monoclinic TaZrTeS₃ (Pm) | PET-OMat-S (machine-learned potential) (remark: doubtful: it includes the strain energy of another functional's geometry) | enthalpy of mixing ΔH_mix from the P2/m end members TaZrS₄ and TaZrTe₄: 7.822 meV per atom